{"formula": "Co2Cu5", "sg": "R-3m", "xc": "PBEsol", "bulk modulus B0 [GPa]": 186}
{"formula": "CaCo2P2", "case": "(100) film, about 8 Å thick (on the ordered crystal's own axes), with Ba for the outermost Ca", "xc": "r²SCAN", "work function Φ [eV]": 2.85}
{"formula": "Ti3Mo3Ru7", "sg": "R3m", "case": "Hf at the Mo position (Hf_Mo) (next to 4 Mo and 12 Ru), 1 in 12", "xc": "r2SCAN+SOC", "ΔE_sub [eV]": -2.15}
{"formula": "FeCoNi4", "sg": "Pmm2", "xc": "PET-OMat-S (machine-learned potential)", "remark": "without LO-TO splitting", "maximum zone-center phonon frequency (no LO-TO splitting) [1/cm]": 275}
{"formula": "In2TeS4", "sg": "I4/m", "xc": "PET-OMat-S (machine-learned potential)", "formation enthalpy [eV per atom]": -0.38}
{"formula": "CaMg6Zn6", "sg": "P6/mmm", "case": "neutral Mg vacancy defect (v_Mg) (12-fold site), 39-atom cell", "xc": "HSE06", "average DOS within approximately ±0.4 eV of the Fermi level [states/eV per atom]": 0.300}
{"formula": "BaOsF6", "sg": "R-3", "case": "(11-20) facet, 7.5 Å film", "xc": "r²SCAN", "VBM depth below vacuum [eV]": 5.58}
{"formula": "La3HfSb5", "sg": "P63/mcm", "case": "neutral Sb-on-Hf antisite (Sb_Hf), 36-atom cell", "xc": "HSE06", "average DOS within approximately ±0.4 eV of the Fermi level [states/eV per atom]": 0.267}